GaNiO3 (P-1, no. 2); r2SCAN+U; quadrupole coupling size (Ga) 13.9 MHz; highest NQR line (Ga) 7.84 MHz
Ga2In4Ca (P4/nbm, no. 125); r²SCAN; quadrupole coupling size (In) 226 MHz; highest NQR line (In) 35.5 MHz; field gradient Vzz (Ga) -1.91 ×10²¹ V/m²; field gradient's asymmetry (Ga) 0.00; quadrupole coupling size (Ga) 7.90 MHz; highest NQR line (Ga) 3.95 MHz
SnRbCsTeS2 (C2/m, no. 12); r2SCAN+rVV10; quadrupole coupling size (Rb) 7.41 MHz; highest NQR line (Rb) 3.96 MHz; field gradient Vzz (Sn) -13.8 ×10²¹ V/m²; field gradient's asymmetry (Sn) 0.87; field gradient Vzz (Te) 64.6 ×10²¹ V/m²; field gradient's asymmetry (Te) 0.03
MnMgO3 (Pnma, no. 62); r2SCAN+U; quadrupole coupling size (Mn) 12.5 MHz; highest NQR line (Mn) 3.65 MHz
BiGaBa2As (P2_1/m, no. 11); r2SCAN+rVV10; quadrupole coupling size (Bi) 492 MHz; highest NQR line (Bi) 75.8 MHz; field gradient Vzz (As) 11.8 ×10²¹ V/m²; field gradient's asymmetry (As) 0.89; quadrupole coupling size (As) 88.6 MHz; highest NQR line (As) 49.9 MHz
Ca2Ta2O7 (C2/m); r²SCAN; quadrupole coupling size (Ta) 865 MHz; highest NQR line (Ta) 180 MHz
SnGa2BaS6 (C2/c, no. 15); r2SCAN+rVV10; quadrupole coupling size (Ga) 6.38 MHz; highest NQR line (Ga) 3.57 MHz; field gradient Vzz (Sn) 5.48 ×10²¹ V/m²; field gradient's asymmetry (Sn) 0.69
ZnAgMg2Ba (I4mm, no. 107); r²SCAN; quadrupole coupling size (Mg) 0.667 MHz; highest NQR line (Mg) 0.189 MHz; field gradient Vzz (Ag) -6.56 ×10²¹ V/m²; field gradient's asymmetry (Ag) 0.00; field gradient Vzz (Zn) -2.22 ×10²¹ V/m²; field gradient's asymmetry (Zn) 0.00
K2ScCO7P (P2_1/m, no. 11); r²SCAN; quadrupole coupling size (Sc) 8.67 MHz; highest NQR line (Sc) 1.83 MHz; field gradient Vzz (C) 2.91 ×10²¹ V/m²; field gradient's asymmetry (C) 0.41; field gradient Vzz (P) -1.49 ×10²¹ V/m²; field gradient's asymmetry (P) 0.13
ZnBaF4 (Pnma, no. 62); r²SCAN; quadrupole coupling size (Zn) 12.3 MHz; highest NQR line (Zn) 3.27 MHz
AlPd2La2 (P4/mbm, no. 127); r²SCAN; quadrupole coupling size (Pd) 207 MHz; highest NQR line (Pd) 56.7 MHz; field gradient Vzz (Al) 1.03 ×10²¹ V/m²; field gradient's asymmetry (Al) 0.00; quadrupole coupling size (Al) 3.65 MHz; highest NQR line (Al) 1.10 MHz
In2Pd5Mn (Fmmm, no. 69); r²SCAN; quadrupole coupling size (In) 69.7 MHz; highest NQR line (In) 11.6 MHz